Computed values

With transition-state theory on HSE06-D3(BJ)//r2SCAN+rVV10, we obtain for the reaction [C4H9S]* + MoCl5 → Cl* + [C4H9S]MoCl4 at a full inhibitor layer of butanethiol (bound by BuSH + OH* → C4H9S* + H2O; 5.6 per nm²), less one molecule per cell, on Cu2O(100) with 5.6 bridging OH per nm² (a model of copper's native oxide) (1.43 nm² cell, gas at 10 Pa) (remark: not checked against measurements; from a constrained structure, not a true saddle; its electronic state is in doubt; the products lie above the transition state; with estimated vibrations) a log10 of the net turnover frequency in s⁻¹ at 250 °C, neglecting competing reactions of -0.4, a log10 of the net turnover frequency in s⁻¹ at 400 °C, neglecting competing reactions of 0.5 and a log10 of the net turnover frequency in s⁻¹ at 550 °C, neglecting competing reactions of 0.2.
With PBE0-D3(BJ)/SMD//B3LYP-D4, we obtain for Ge(OSiH3)2(SiH3)-SiH3 + HF2⁻(aq) (Ge–Si cleavage, cluster model of SiGe under native oxide) (3 added explicit waters, c(etchant) = 1 mol/L, along the associative path) (remark: this method missed its lab check; no saddle was found, so a constrained structure stands in for it) a G(TS1) − G(separated reactants) for Ge–F formation at 25 °C of 44.7 kJ/mol, a ΔG(isolated reactants → transition state 2) for cleavage of the Ge–Si bond at 25 °C of 147.4 kJ/mol and a relative Gibbs energy of transition state 3 (Ge-F formation and 2 H transfers, separated reactants = 0, 25 °C) of 148.0 kJ/mol.
With rev-vdW-DF2, we obtain for the band of the bend of OH bonded to Si (mixed with the rock of CH3 bonded to N; the higher in wavenumber of 2 such; one mode per cell) at the reacting site after the step O-H* + SiMe3(NMe2) → O-SiMe2(NMe2)* + CH4 on a-SiO2 surface at a coverage of 4.1 OH/nm² (A_cell = 1.5 nm²) (remark: not checked against measurements; one small patch, and a learned potential made the glass; the product may have lower forms) an integrated IR absorption intensity per cell, polarised along the surface normal of 19 km/mol.
Calculations on the gas-phase dissociative electron attachment e⁻ + Zn(CH2tBu)Cl → Zn(CH2tBu) + Cl⁻ with B2GP-PLYP-D3(BJ)//ωB97X-D3(BJ) (remark: not checked against measurements) yield a thermochemical threshold at 0 K of 1.10 eV.
With HSE06 on r2SCAN+rVV10 geometries, we obtain for a free-standing Hf0.5Zr0.5O2 slab (parent phase: antipolar orthorhombic Pbca, orientation: (100), cation layers: 6) (10.0 x 5.2 x 5.1 Å reference cell for hkl, interleaved Hf and Zr planes, top and bottom surfaces each with 1 H2O adsorbed per 27 Å² cell) (remark: not checked against measurements) an E_form from bulk monoclinic P21/c and free molecular H2O at 0 K of 275.2 meV per cation and a parent-crystal ΔE vs. bulk monoclinic (P21/c) of 55.4 meV per cation.
With ωB97M-V/SMD//B3LYP-D4 with no outer waters, we obtain for the neutral complex [WOF(OH)2(H2O)2] in water (spin doublet, distorted octahedral coordination) a W–F Wiberg bond index of 0.54, a W–oxo bond order (Wiberg) of 1.77, a minimum tungsten–hydroxide Wiberg bond index of 0.72, a maximum W–OH Wiberg bond index of 0.79, a minimum tungsten–water Wiberg bond index of 0.20 and a greatest W–Ow Wiberg index among the water ligands of 0.32.
With transition-state theory on r2SCAN+rVV10, we obtain for a single Mo adatom at an Al-substituted close-packed step of Mo(110), with every second edge atom replaced by Al (remark: this method missed its lab check on barriers; the adatom is metastable, as it's lower once it enters or rearranges the surface; the slab's magnetism may be an artefact; the added element's arrangement is assumed; the prefactor is assumed, and may be tenfold off) a step-down rate per path via exchange with a step-edge atom at 25 °C of 24 s⁻¹, a step-down rate per path via exchange with a step-edge atom at 100 °C of 3700 s⁻¹, a step-down rate per path via exchange with a step-edge atom at 250 °C of 1.2e+06 s⁻¹ and a step-down rate per path via exchange with a step-edge atom at 400 °C of 2.9e+07 s⁻¹.
With scalar-relativistic r2SCAN, we obtain for an isolated neutral P–Sn atom pair (lowest state found, head-on (180° c.m. scattering), c.m. energies) (remark: not checked against measurements) a minimum approach distance at an energy of 1000 eV of 0.561 Å and a minimum approach distance at an energy of 3000 eV of 0.3791 Å.
With rev-vdW-DF2, we obtain for Si-terminated PtSi(011) slab (axes b < a < c) carrying adsorbed Pt(CH2)(CH3) (remark: this method missed its lab check) a formation energy (reference species: Pt(s), CH4(g), H2(g)) of 1.41 eV.
With RPBE, we obtain for O segregated to the coincidence interface between Cu(111) and N-terminated wurtzite AlN(000-1) (one impurity atom per 0.72 nm², near-coincidence match of 13:9 surface cells, in-plane rotation 13.9°, misfit accommodated by straining AlN -2.2% and -2.2%) (remark: not checked against measurements; an idealized interface, with no sites tried inside the AlN; a lower, rearranged form isn't counted) a solute trapping energy at the most stable trap site relative to an interstitial site in bulk Cu, negative if trapped of -0.87 eV.
With r2SCAN+rVV10, we obtain for a surface Hf atom (bonded to 6 O and H, and to C of the adsorbate; 1.8 Å below the adsorbate-free surface's top heavy atom) beside the adsorbed product of the step O-H* + Hf(MeCp)2Me(OMe) → O-Hf(MeCp)Me(OMe)* + MeCpH on monoclinic HfO2(-111) hydroxylated to 2.3 bridged and 2.3 terminal OH groups/nm² (surface coverage 0.76 nm⁻²) (remark: the product may have lower forms) a distance from Hf to its nearest bonded O neighbour of 2.04 Å, a longest Hf–O bond length of 2.25 Å, a length of the Hf–H bond of 2.26 Å and a d(Hf–C_ads) of 2.65 Å.
Calculations on the etch step (*N)2(*NH)Si(NH2) + COF2(g) → (*N)2(*NH)SiF + NH2(COF)(g) (COF2 replacing NH2) on Si3N4(0001) (β phase) covered by NH2 at 6.0 per nm² and NH at 6.0 per nm² (A = 1.50 nm² per surface cell) with transition-state theory on ωB97M-V//r2SCAN+rVV10 with a CCSD(T) cluster correction (remark: r2SCAN+rVV10 missed its lab check on barriers; a barrierless path may exist) yield a log10 of the rate of passing over the activation barrier in s⁻¹ per available site, gas reactant at 1 Torr, 25 °C of -5.2, a log10 of the rate of passing over the activation barrier in s⁻¹ per available site, gas reactant at 1 Torr, 250 °C of -2.9, a log10 of the rate of passing over the activation barrier in s⁻¹ per available site, gas reactant at 1 Torr, 600 °C of -1.6, a common logarithm of the elementary-step rate constant in s⁻¹ at 25 °C, referenced to the adsorbed state of 0.5, a common logarithm of the elementary-step rate constant in s⁻¹ at 250 °C, referenced to the adsorbed state of 5.6 and a common logarithm of the elementary-step rate constant in s⁻¹ at 600 °C, referenced to the adsorbed state of 8.3.